{"formula": "La2Ga4O9", "sg": "C2/m", "case": "no spin", "xc": "r2SCAN meta-GGA", "mass per unit volume [g/cm³]": 5.87, "atomization energy per atom [eV per atom]": 5.59}
{"formula": "Hg7Cd8TaSe8S8", "sg": "P1", "xc": "r2SCAN+rVV10", "remark": "the magnetic order is undecided", "largest site-resolved magnetic moment [Bohr magnetons]": 0.83, "μ0M [T]": 0.00, "modulus of the electron spin polarization P(EF) [%]": 0.00, "energy gain of the FM state over the most stable alternative spin configuration [meV per magnetic atom]": -2}
{"formula": "MnFe3Si8", "sg": "P4/mmm", "xc": "r2SCAN meta-GGA", "remark": "the magnetic order is undecided", "largest site-resolved magnetic moment [Bohr magnetons]": 0.72, "μ0M [T]": 0.09, "modulus of the electron spin polarization P(EF) [%]": 8, "energy gain of the FM state over the most stable alternative spin configuration [meV per magnetic atom]": 7}
{"formula": "Y2GaS", "sg": "Cmcm", "case": "neutral Y vacancy", "xc": "r2SCAN+rVV10", "ΔM_tot per vacancy [Bohr magnetons]": 0.00}
{"formula": "Sr2Bi2O5", "sg": "Pnma", "xc": "G0W0 with spin-orbit coupling", "calculated bandgap energy [eV]": 3.93}
{"formula": "Ca2In2O5 (001) surface", "sg": "Pnma", "xc": "r2SCAN meta-GGA", "energy of adsorption of CO at a metal or metalloid ion site [eV]": -0.36}
{"formula": "Li2Mg3Si2", "sg": "R-3m", "case": "elements: metals", "xc": "r2SCAN+rVV10", "energy cost of the most favourable interchange of two atoms of different species [eV]": -0.16}
{"formula": "Sc4TeS2 (10-17) surface", "sg": "R-3m", "xc": "r2SCAN meta-GGA", "r2SCAN E_ads(H2, molecular) [eV]": -0.18}
{"formula": "MgPSe2S", "sg": "C2/m", "xc": "r2SCAN+rVV10", "G-modulus [GPa]": 18, "Young's modulus [GPa]": 44}
{"formula": "In2Bi (11-20) surface", "sg": "P63/mmc", "xc": "DFT (PBEsol)", "work function [eV]": 3.98}
{"formula": "Y2SiTe", "sg": "I41/amd", "xc": "r2SCAN meta-GGA", "E_f [eV per atom]": -1.25}
{"formula": "Ni3RhGe8 (111) surface", "sg": "Pm-3m", "case": "no spin", "xc": "RPBE", "work function [eV]": 4.30}